First-principles data

## Rb₂HgGeSe₄ (I-42m, no. 121), (100) in-plane biaxial strain of -1.5%
HSE06 results
calculated minimum vertical band gap: 2.691 eV

## MgZrNi₂ (Fm-3m, no. 225), [001], [110] shear strain component = +1.5%
EAM (force field) results
lowest optical phonon frequency at Γ (imaginary shown as negative): 163.9 cm⁻¹

## hexagonal VB₂, uniaxial strain ∥ [0001]: +3%, transverse dimensions constant
PBEsol results
remark: without LO-TO splitting
highest phonon wavenumber at q = 0 (without LO–TO splitting): 944 cm⁻¹

## Ga₃Al₃N₅As (P3m1, no. 156)
rSCAN results
density of electronic states g(E) within roughly 0.4 eV on either side of the Fermi level: 0.092 states/eV per atom

## Ag₂GeSiS₄ (Fmm2, no. 42)
SOGGA results
remark: doubtful
⟨ε∞⟩: 8.480
orientationally averaged refractive index in the long-wavelength limit: 2.912

## Ta₂AlB (P6₃/mmc, no. 194)
r2SCAN results
density of electronic states g(E) within roughly 0.2 eV on either side of the Fermi level: 0.240 states/eV per atom

## In₂BiSbSe₄ (P2/m, no. 10), (001) in-plane biaxial strain of -1.6%
PET-OMAD-S (machine-learned potential) results
mean atomic volume: 26.6 Å³/atom

## ScTaTi₂P₂ (I4mm, no. 107)
LDA results
density of electronic states g(E) within roughly 0.2 eV on either side of the Fermi level: 0.520 states/eV per atom